compound; space group; system; functional; remark; result
Sr2ZnGe2O7; P-421m; (100) surface, ending in O over Sr, from the bulk band edges; HSE06 hybrid DFT; -; valence band maximum below the vacuum level 8.3 eV
TbPS4 (101) surface; I4_1/acd, No. 142; terminated by 3 S, with Tb2S2 beneath, from the bulk band edges; r2SCAN meta-GGA; 4f levels left out; valence band maximum below the vacuum level 6.2 eV
LaTmO3; Pnma; Mg on Tm's site; DD-RSH-CAM; 4f levels left out; "(+1/-1) charge transition level above the VBM 1.82 eV; (+1/-1) charge transition level below the CBM 5.93 eV"
NpLi4O5 (001) surface; I4/m, No. 87; NpLi4O5-terminated, with NpLi4O5 beneath; r2SCAN meta-GGA; -; surface energy 0.7 J/m2